Calculated properties

orthorhombic MgCdHgTe₃ in C222₁ by DFT-HSE06 (remark: doubtful: differences from other cells or methods may come from unequal k-meshes, smearings or other settings) → theoretical minimum vertical band gap 1.433 eV
monoclinic Pb₂YNbO₆ in C2/m, (001)-plane biaxial strain: +2.4%, cell clamped out of plane by DFT-HSE06 → theoretical minimum vertical band gap 3.368 eV, avg. in-plane stress (+ = tension) 7.112 GPa
triclinic Si₂H₇N₃O₂ in P1̄ by DD-PBE0 → theoretical minimum vertical band gap 6.728 eV
Zn2OCl2 in Fddd by DFT (LDA) → theoretical minimum vertical band gap 2.503 eV
AlInSe3 in R3m by HSEsol → theoretical minimum vertical band gap 2.025 eV
monoclinic Ca₃Se₂S in Pm by DD-r²SCANH → theoretical minimum vertical band gap 4.059 eV
Ba3ZrTi2O9 in Amm2, at 12 GPa by DFT-HSE06 → theoretical minimum vertical band gap 3.748 eV
zinc-blende GaN, uniaxially strained by -0.8% along [110] by SCAN → theoretical minimum vertical band gap 2.248 eV; vs expt.: unstrained GaN (zincblende, F-43m): band gap 3.28 eV
Lu2GeTe in I-42d, on the lattice of In2GeTe by r²SCANh → theoretical minimum vertical band gap 0.944 eV
rhombohedral Rb₂Au₆SnPb in R3m by LAK (remark: doubtful: the gap is so narrow that the bands may be crossed or inverted) → theoretical minimum vertical band gap 0.426 eV
trigonal In₅Ga₃Se₇S in P3m1 by evGW@r²SCAN → theoretical minimum vertical band gap 1.678 eV
SrCaO2 in R-3m, -1% biaxial strain in the (0001) plane by DFT-PBEsol → theoretical minimum vertical band gap 3.458 eV
cubic Cd₆TiO₈ in Fm3̄m, at p = 4 GPa by LC-ωPBE → theoretical minimum vertical band gap 6.992 eV
triclinic PSnF₇ in P1̄ by DFT-HSE06 → theoretical minimum vertical band gap 6.348 eV
orthorhombic CH₃SiNO in Pnma by DD-r²SCANH → theoretical minimum vertical band gap 9.438 eV
rhombohedral TlIBr₆ in R3̄m by mBEEF → theoretical minimum vertical band gap 1.963 eV
TiSi2O6 in C2, +3.6% shear strain between [001] and [010] by DFT (LDA) → theoretical minimum vertical band gap 4.282 eV
RbAsH4 in C2 by DFT (LDA) → theoretical minimum vertical band gap 2.173 eV
monoclinic Ag₂YGaGeO₆ in C2, cell parameters taken from Ag₂InGaGeO₆ by DFT-HSE06 → theoretical minimum vertical band gap 2.971 eV, median photon energy hν for optical transitions 9.594 eV
rhombohedral AlZn₂SbO₆ in R3 by DFT-r2SCAN → theoretical minimum vertical band gap 2.865 eV
rhombohedral TiSn₃S₈ in R3̄m, biaxial ε∥ = +1%, (112̄0) plane by PBEsol0 → theoretical minimum vertical band gap 2.118 eV
cubic LiVPtZn in F4̄3m, cell parameters taken from LiNbPtZn by N12 (remark: doubtful: the gap is so narrow that the bands may be crossed or inverted) → theoretical minimum vertical band gap 0.357 eV
CdGeTeO6 in P312 by DFT-HSE06 → theoretical minimum vertical band gap 4.228 eV
Fr3Rb2AgSbP in R3m, on the lattice of Fr3K2AgSbP by DFT-HSE06 → theoretical minimum vertical band gap 1.715 eV